With strained cells' levels (r2SCAN, without spin-orbit coupling), we obtain for Ba₂HgCdTe₄ in P2₁/m (temperature: 300, bands: hse06, carriers: electrons, doping: 19) a conduction-band deformation potential of 2.9 eV.
With strained cells' levels (r2SCAN, without spin-orbit coupling), we obtain for Ca2GeO4 in Pnma a conduction-band deformation potential of 1.6 eV.
Calculations on SrAgSb in P63/mmc (temperature: 600, bands: hse06, carriers: electrons, doping: 19) with strained cells' levels (r2SCAN, without spin-orbit coupling) yield a conduction-band deformation potential of 3.4 eV.
Calculations on MgZn₂O₃ in P-3m1 (temperature: 300, carriers: electrons, doping: 19) with r²SCAN yield a conduction-band deformation potential of 6.8 eV, an electronic dielectric constant supplied to AMSET of 4.0, an ε_static as supplied to AMSET of 18.2, an effective polar optical phonon energy ħω_po of 69 meV and a longitudinal modulus used as AMSET input of 298 GPa.
Calculations on sulvanite-type Cu₃TaS₄ (temperature: 300, bands: hse06, carriers: electrons, doping: 19) with strained cells' levels (r2SCAN, without spin-orbit coupling) yield a conduction-band deformation potential of 2.7 eV.
Calculations on spinel Sn₃N₄ with strained cells' levels (r2SCAN, without spin-orbit coupling) yield a conduction-band deformation potential of 8.4 eV.
With strained cells' levels (r2SCAN, without spin-orbit coupling), we obtain for LiScTe₂ in R-3m (temperature: 600, bands: hse06, carriers: electrons, doping: 19) a conduction-band deformation potential of 2.5 eV.
With r²SCAN, we obtain for InAlTeO₆ in P312 (temperature: 300, carriers: electrons, doping: 19) a conduction-band deformation potential of 8.6 eV, an electronic dielectric constant supplied to AMSET of 3.8, an ε_static as supplied to AMSET of 10.4, an effective polar optical phonon energy ħω_po of 60 meV and a longitudinal modulus used as AMSET input of 304 GPa.